Calculations on LiGaSiO4 (R3) with r2SCAN shifted to the HSE06 gap yield a refractive index perpendicular to the c axis at 589 nm of 1.61 and an index of refraction for c-polarized light (589 nm) of 1.63. With r2SCAN shifted to the HSE06 gap, we obtain for CsOH·2H2O (Pca21) a refractive index at 589 nm for light polarized along a of 1.55, a refractive index for 589 nm light polarised parallel to the b-axis of 1.54 and an index of refraction for c-polarized light (589 nm) of 1.55. With r2SCAN shifted to the HSE06 gap, we obtain for Cs3RbV2O7 (C2/m) a n (λ = 589 nm, E at 38° to c) of 1.76, a refractive index for 589 nm light polarised parallel to the b-axis of 1.84 and a refractive index n at 25° from [100] (λ = 589 nm) of 1.85. With r2SCAN+rVV10 shifted to the HSE06 gap, we obtain for Rb2SnSbH (P21/m) a refractive index n at 50° from [100] (λ = 589 nm) of 2.48, a n (λ = 589 nm, E at 38° to c) of 2.84 and a refractive index for 589 nm light polarised parallel to the b-axis of 4.06. With r2SCAN shifted to the HSE06 gap, we obtain for NaH2F3 (Pnma) a refractive index at 589 nm for light polarized along a of 1.31, a refractive index for 589 nm light polarised parallel to the b-axis of 1.26 and an index of refraction for c-polarized light (589 nm) of 1.31. Calculations on PtSO4 (C2/c) with r2SCAN shifted to the HSE06 gap yield a refractive index n at 44° from [100] (λ = 589 nm) of 1.83, a refractive index for 589 nm light polarised parallel to the b-axis of 1.91 and a n (λ = 589 nm, E at 26° to c) of 1.95. With r2SCAN+rVV10 shifted to the HSE06 gap, we obtain for Ca5Sb3F (I4/mcm) a refractive index perpendicular to the c axis at 589 nm of 3.82 and an index of refraction for c-polarized light (589 nm) of 3.57. With r2SCAN shifted to the HSE06 gap, we obtain for Ra3In2UO9 (P-3m1) a refractive index perpendicular to the c axis at 589 nm of 2.08 and an index of refraction for c-polarized light (589 nm) of 2.09. With r2SCAN shifted to the HSE06 gap, we obtain for CuGa2O(SeO3)3 (Pmna) a refractive index at 589 nm for light polarized along a of 1.93, a refractive index for 589 nm light polarised parallel to the b-axis of 1.82 and an index of refraction for c-polarized light (589 nm) of 1.81. Calculations on LiLaBiH (P4/nmm) with r2SCAN shifted to the HSE06 gap yield a refractive index perpendicular to the c axis at 589 nm of 4.30 and an index of refraction for c-polarized light (589 nm) of 4.02. Calculations on Na4CuO3 (Cc) with r2SCAN shifted to the HSE06 gap yield an index of refraction for c-polarized light (589 nm) of 1.67, a refractive index for 589 nm light polarised parallel to the b-axis of 1.75 and a refractive index along a* (λ = 589 nm) of 1.89. Calculations on Ba3SmInS6 (R-3c) with r2SCAN+rVV10 shifted to the HSE06 gap yield a refractive index perpendicular to the c axis at 589 nm of 2.42 and an index of refraction for c-polarized light (589 nm) of 2.53. Calculations on CsPaGeO5 (C2/c) with r2SCAN shifted to the HSE06 gap + spin-orbit coupling yield a refractive index n at 13° from [100] (λ = 589 nm) of 1.82, a refractive index for 589 nm light polarised parallel to the b-axis of 1.86 and a n (λ = 589 nm, E at 13° to c) of 1.87. Calculations on Cs2CN2 (Immm) with r2SCAN+rVV10 shifted to the HSE06 gap yield a refractive index at 589 nm for light polarized along a of 1.63, a refractive index for 589 nm light polarised parallel to the b-axis of 1.96 and an index of refraction for c-polarized light (589 nm) of 1.63. With r2SCAN+U shifted to the HSE06 gap, we obtain for Tl2ZnNiF6 (P4/mmm) a refractive index perpendicular to the c axis at 589 nm of 1.86 and an index of refraction for c-polarized light (589 nm) of 1.87. With r2SCAN+U shifted to the HSE06 gap, we obtain for Fe2O(CO3)2 (P321) a refractive index perpendicular to the c axis at 589 nm of 1.60 and an index of refraction for c-polarized light (589 nm) of 1.67. With r2SCAN+rVV10 shifted to the HSE06 gap, we obtain for CuAlI2Br2 (C2) a refractive index n at 11° from [100] (λ = 589 nm) of 2.00, a refractive index for 589 nm light polarised parallel to the b-axis of 2.02 and a n (λ = 589 nm, E at 33° to c) of 2.03. Calculations on PdF4 (P212121) with r2SCAN shifted to the HSE06 gap yield a refractive index at 589 nm for light polarized along a of 2.18, a refractive index for 589 nm light polarised parallel to the b-axis of 2.11 and an index of refraction for c-polarized light (589 nm) of 2.23. With r2SCAN+rVV10 shifted to the HSE06 gap, we obtain for AgGaTe3 (C2/c) a refractive index n at 4° from [100] (λ = 589 nm) of 2.31, a refractive index for 589 nm light polarised parallel to the b-axis of 3.15 and a 589 nm index of refraction with vibration direction nearly normal to (001) of 3.96. Calculations on K3SrF7 (Cm) with r2SCAN shifted to the HSE06 gap yield a refractive index n at 3° from [100] (λ = 589 nm) of 1.36, a refractive index for 589 nm light polarised parallel to the b-axis of 1.37 and a 589 nm index of refraction with vibration direction nearly normal to (001) of 1.61. Calculations on Fr2ScF5 (P4/mmm) with r2SCAN shifted to the HSE06 gap yield a refractive index perpendicular to the c axis at 589 nm of 1.50 and an index of refraction for c-polarized light (589 nm) of 1.49. With r2SCAN+U shifted to the HSE06 gap, we obtain for MgMn5Ti(PO4)6 (P1) a 589 nm index of refraction with vibration direction nearly normal to (001) of 1.76, a refractive index at 589 nm for light polarized at 27° to b of 1.88 and a refractive index n at 26° from [100] (λ = 589 nm) of 1.96. Calculations on BaYMnTe4 (P21/m) with r2SCAN+rVV10 shifted to the HSE06 gap yield an index of refraction at 589 nm for light polarized almost perpendicular to the ac-plane of 1.82, a 589 nm index of refraction with vibration direction nearly normal to (001) of 3.37 and a refractive index n at 4° from [100] (λ = 589 nm) of 3.61. Calculations on C13H12Cl2N4OS (P-1) with r2SCAN+rVV10 shifted to the HSE06 gap yield a n (λ = 589 nm, E at 19° to c) of 1.62, a refractive index at 589 nm for light polarized at 43° to b of 1.90 and a refractive index n at 43° from [100] (λ = 589 nm) of 2.03.